Simulation summary

* MnF (Cmcm): r2SCAN+U ρ 3.97 g/cc, energy above the lowest-energy combination of other phases 425 meV per atom, total DOS at the Fermi energy 0.03 per eV per atom